Computed values

According to r2SCAN+rVV10, Co_{Ir} in Ba3Ir4Ge4 [I-42m] (on 1 of 12 sublattice sites) has an average DOS within approximately ±0.4 eV of the Fermi level of 0.531 states/eV per atom.